First-principles data

## amorphous oxide with a metal composition of In:Ga:Zn = 5:1:6, O atom (bonded to 2 In and 1 Zn; 2.72 Å from the defect) at an O vacancy holding one H (charge +1; as H on metal; the missing O was bonded to 2 In and 2 Zn; nearest metals Zn at 1.7 Å, In at 2.0 Å, In at 2.6 Å, Zn at 2.8 Å and Zn at 3.0 Å)
r2SCAN results
remark: not checked against measurements; a learned potential made the glass; without the cell's charged background, about 0.2 eV higher per unit of positive charge; with the core hole its sign may differ
initial-state ΔBE(O 1s) vs. the O mean in the defect-free film: -0.14 eV
O 1s binding energy shift without final-state effects, relative to the same atom in the absence of the defect: 0.22 eV

## amorphous In-Ga-Zn oxide (In:Ga:Zn = 1:4:1), O atom (bonded to 1 In, 1 Ga and 1 Zn; 2.57 Å from the defect) at interstitial H (charge -1; as a hydroxyl; nearest metals Ga at 2.5 Å, Ga at 2.6 Å, In at 2.8 Å, Ga at 2.8 Å and Ga at 3.6 Å)
r2SCAN results
remark: not checked against measurements; a learned potential made the glass; metals trap two of the electrons, and in HSE06 such forms are almost never as stable as charge +1; without the cell's charged background, about 0.2 eV higher per unit of positive charge; with the core hole its sign may differ
initial-state ΔBE(O 1s) vs. the O mean in the defect-free film: -0.29 eV
O 1s binding energy shift without final-state effects, relative to the same atom in the absence of the defect: -0.13 eV

## amorphous Ga-Zn oxide (Ga:Zn = 1:1), O atom (bonded to 2 Ga and 2 Zn; to 2 Ga and 1 Zn without the defect; 3.46 Å from the defect) at an O vacancy holding one H (charge -1; as H on metal; the missing O was bonded to 2 Ga and 1 Zn; nearest metals Zn at 1.7 Å, Ga at 1.7 Å, Ga at 2.1 Å, Zn at 3.4 Å and Ga at 3.5 Å)
r2SCAN results
remark: not checked against measurements; a learned potential made the glass; metals trap two of the electrons; without the cell's charged background, about 0.2 eV higher per unit of positive charge; with the core hole its sign may differ
initial-state ΔBE(O 1s) vs. the O mean in the defect-free film: 0.27 eV
O 1s binding energy shift without final-state effects, relative to the same atom in the absence of the defect: -0.02 eV

## amorphous InGaZnO4 of low density (5.53 g/cm³), O atom (bonded to 1 In and 2 Zn; 3.01 Å from the defect) at two interstitial H from a split H2 (charge 0; as one H on metal and a hydroxyl; the metals nearest to either H are Zn at 1.6 Å, Ga at 2.4 Å, Zn at 2.5 Å, Ga at 2.6 Å and Zn at 2.7 Å)
r2SCAN results
remark: not checked against measurements; a learned potential made the glass; with the core hole its sign may differ
initial-state ΔBE(O 1s) vs. the O mean in the defect-free film: -0.61 eV
O 1s binding energy shift without final-state effects, relative to the same atom in the absence of the defect: -0.66 eV

## amorphous Ga-Zn oxide (Ga:Zn = 1:2), O atom (bonded to 2 Ga and 2 Zn; 2.58 Å from the defect) at interstitial H (charge -1; as H on metal; nearest metals Zn at 1.6 Å, Zn at 1.7 Å, Ga at 2.7 Å, Zn at 3.0 Å and Ga at 3.5 Å)
r2SCAN results
remark: not checked against measurements; a learned potential made the glass; usually not the lowest form at this charge; includes a lasting rearrangement of the glass; without the cell's charged background, about 0.2 eV higher per unit of positive charge; with the core hole its sign may differ
initial-state ΔBE(O 1s) vs. the O mean in the defect-free film: 0.71 eV
O 1s binding energy shift without final-state effects, relative to the same atom in the absence of the defect: -0.03 eV

## amorphous GaZnO_x (Ga/Zn = 5/1), O atom (of a hydroxyl; neighbours Ga at 1.90 Å (which has 3 O), Ga at 1.97 Å (5 O); H at 0.968 Å; 0.97 Å from the defect) at interstitial H (charge -1; as a hydroxyl; nearest metals Ga at 2.4 Å, Ga at 2.5 Å, Zn at 2.8 Å, Ga at 2.9 Å and Ga at 3.0 Å)
r2SCAN results
remark: not checked against measurements; a learned potential made the glass; metals trap two of the electrons; includes a lasting rearrangement of the glass; without the cell's charged background, about 0.2 eV higher per unit of positive charge; with the core hole its sign may differ
initial-state ΔBE(O 1s) vs. the O mean in the defect-free film: 0.32 eV
O 1s binding energy shift without final-state effects, relative to the same atom in the absence of the defect: 0.28 eV

## amorphous InGaO_x (In/Ga = 3/1), O atom (neighbours In at 2.05 Å (which has 5 O), In at 2.08 Å (5 O), In at 2.12 Å (6 O)), melt-quench model no. 5, without defects
r2SCAN results
remark: not checked against measurements; a learned potential made the glass
initial-state ΔBE(O 1s) vs. the O mean in the defect-free film: -0.28 eV

## amorphous InZnO_x (In/Zn = 1/2), O atom (bonded to 2 In and 2 Zn; 3.96 Å from the defect) at an O vacancy with two H 4.1 and 4.2 Å away (charge 0; as two H on metals; the missing O was bonded to 4 In; the metals nearest to the vacant site are In at 2.3 Å, In at 2.6 Å, In at 2.6 Å, In at 2.8 Å and Zn at 3.0 Å)
r2SCAN results
remark: not checked against measurements; a learned potential made the glass; with the core hole its sign may differ
initial-state ΔBE(O 1s) vs. the O mean in the defect-free film: 0.21 eV
O 1s binding energy shift without final-state effects, relative to the same atom in the absence of the defect: 0.09 eV

## Ga₂O₃ in the amorphous state, O atom (neighbours Ga at 1.81 Å (which has 4 O), Ga at 1.85 Å (5 O), Ga at 1.96 Å (3 O); 2.5 Å from the defect) at an O vacancy (charge 0; the missing O was bonded to 2 Ga; nearest metals Ga at 1.4 Å, Ga at 1.6 Å, Ga at 2.7 Å, Ga at 3.6 Å and Ga at 3.6 Å)
r2SCAN results
remark: not checked against measurements; a learned potential made the glass; with the core hole its sign may differ
initial-state ΔBE(O 1s) vs. the O mean in the defect-free film: 0.37 eV
O 1s binding energy shift without final-state effects, relative to the same atom in the absence of the defect: 0.33 eV

## amorphous oxide with a metal composition of In:Ga:Zn = 4:1:1, O atom (bonded to 4 In; 3.62 Å from the defect) at an O vacancy (charge 0; the missing O was bonded to 4 In; nearest metals In at 2.0 Å, In at 2.1 Å, In at 2.5 Å, In at 2.7 Å and Ga at 3.4 Å)
r2SCAN results
remark: not checked against measurements; a learned potential made the glass; with the core hole its sign may differ
initial-state ΔBE(O 1s) vs. the O mean in the defect-free film: -0.30 eV
O 1s binding energy shift without final-state effects, relative to the same atom in the absence of the defect: -0.30 eV

## amorphous GaZnO_x (Ga/Zn = 2/1), O atom (bonded to 2 Ga and 1 Zn; 2.47 Å from the defect) at interstitial H (charge -1; as H on metal; nearest metals Ga at 1.6 Å, Zn at 2.1 Å, Ga at 2.3 Å, Ga at 2.9 Å and Ga at 3.1 Å)
r2SCAN results
remark: not checked against measurements; a learned potential made the glass; usually not the lowest form at this charge; includes a lasting rearrangement of the glass; without the cell's charged background, about 0.2 eV higher per unit of positive charge; with the core hole its sign may differ
initial-state ΔBE(O 1s) vs. the O mean in the defect-free film: 0.04 eV
O 1s binding energy shift without final-state effects, relative to the same atom in the absence of the defect: -0.08 eV

## amorphous oxide with a metal composition of In:Ga:Zn = 1:1:4, O atom (bonded to 2 Ga and 1 Zn; 4.00 Å from the defect) at interstitial H (charge -1; as H on metal; nearest metals Zn at 1.6 Å, Zn at 1.7 Å, Ga at 3.0 Å, Ga at 3.1 Å and Zn at 3.6 Å)
r2SCAN results
remark: not checked against measurements; a learned potential made the glass; usually not the lowest form at this charge; without the cell's charged background, about 0.2 eV higher per unit of positive charge; with the core hole its sign may differ
initial-state ΔBE(O 1s) vs. the O mean in the defect-free film: 0.36 eV
O 1s binding energy shift without final-state effects, relative to the same atom in the absence of the defect: -0.05 eV

## amorphous In-Ga oxide (In:Ga = 1:1), O atom (neighbours In at 2.05 Å (which has 4 O), In at 2.28 Å (6 O), In at 2.29 Å (6 O), In at 2.56 Å (7 O); 3.61 Å from the defect) at an O vacancy holding two H (charge 0; as two H on metals; the missing O was bonded to 3 In and 1 Ga; nearest metals In at 1.9 Å, In at 2.1 Å, Ga at 2.4 Å, In at 2.5 Å and In at 3.9 Å)
r2SCAN results
remark: not checked against measurements; a learned potential made the glass; with the core hole its sign may differ
initial-state ΔBE(O 1s) vs. the O mean in the defect-free film: 0.00 eV
O 1s binding energy shift without final-state effects, relative to the same atom in the absence of the defect: 0.43 eV

## amorphous In-Ga-Zn oxide (In:Ga:Zn = 2:1:3), O atom (bonded to 1 In, 1 Ga and 2 Zn; 3.60 Å from the defect) at an O vacancy (charge +2; the missing O was bonded to 1 In, 1 Ga and 2 Zn; nearest metals Zn at 2.1 Å, Zn at 2.3 Å, In at 2.4 Å, Ga at 2.4 Å and Zn at 3.3 Å)
r2SCAN results
remark: not checked against measurements; a learned potential made the glass; without the cell's charged background, about 0.2 eV higher per unit of positive charge; with the core hole its sign may differ
initial-state ΔBE(O 1s) vs. the O mean in the defect-free film: -0.03 eV
O 1s binding energy shift without final-state effects, relative to the same atom in the absence of the defect: 0.16 eV

## amorphous In-Ga-Zn oxide (In:Ga:Zn = 1:3:6), O atom (bonded to 2 In and 2 Zn; 2.72 Å from the defect) (the lower in shift of 2 such) at an O vacancy holding two H (charge 0; as two H on metals; the missing O was bonded to 3 In and 1 Zn; nearest metals Zn at 2.3 Å, In at 2.3 Å, In at 2.4 Å, In at 2.5 Å and In at 3.0 Å)
r2SCAN results
remark: not checked against measurements; a learned potential made the glass; with the core hole its sign may differ
initial-state ΔBE(O 1s) vs. the O mean in the defect-free film: -0.38 eV
O 1s binding energy shift without final-state effects, relative to the same atom in the absence of the defect: 0.15 eV

## amorphous InGaO_x (In/Ga = 2/1), O atom (bonded to 2 In and 1 Ga; 2.65 Å from the defect) at interstitial H (charge -1; as H on metal; nearest metals In at 1.9 Å, In at 1.9 Å, Ga at 2.3 Å, In at 3.2 Å and Ga at 3.3 Å)
r2SCAN results
remark: not checked against measurements; a learned potential made the glass; usually not the lowest form at this charge; without the cell's charged background, about 0.2 eV higher per unit of positive charge; with the core hole its sign may differ
initial-state ΔBE(O 1s) vs. the O mean in the defect-free film: -0.46 eV
O 1s binding energy shift without final-state effects, relative to the same atom in the absence of the defect: 0.01 eV